| compound | system | theory | remark | result |
|---|---|---|---|---|
| a-InGaZnO4 at a low density of 5.53 g/cm³ | metal with the most spin at an O vacancy holding one H (charge 0; with one electron trapped on metals) | r²SCAN | not checked against measurements; a learned potential made the glass; this method's Ga and In couplings were 30 to 70% too small in two measured radicals; the isotropic part lacks core polarization; such forms are almost never the stable ones; most sites may ionize in a larger cell | isotropic ¹¹⁵In hyperfine coupling (mean over 15 sites where that is In) 4562 MHz; minimum isotropic ¹¹⁵In hyperfine coupling constant among 15 sites where that atom is In 2484 MHz; maximum isotropic ¹¹⁵In hyperfine coupling constant among 15 sites where that atom is In 8593 MHz; scatter (1σ) of the isotropic ¹¹⁵In hyperfine coupling (over 15 sites where that is In) 1613 MHz; isotropic ¹¹⁵In hyperfine coupling (mean over the 5 sites where it's bonded to 3 O) 6022 MHz; isotropic ¹¹⁵In hyperfine coupling (mean over the 6 sites where it's bonded to 4 O) 4101 MHz |
| amorphous SiO2 with 4.1 OH per nm² | band of the Si-H stretch of SiH bonded to Cl and two O (one mode per cell) at the reacting site after the step O-SiHCl2* + H2O → O-SiHCl(OH)* + HCl (earlier: SiHCl3 binds at O-H and loses Cl as HCl), 1.5 nm² cell | r2SCAN+rVV10 | one small patch, and a learned potential made the glass; the product may have lower forms | d_avg of the bonds involved in the stretching mode 1.463 Å; bond-parallel Cartesian force constant k∥ between the two bonded atoms 18.4 eV/Å² |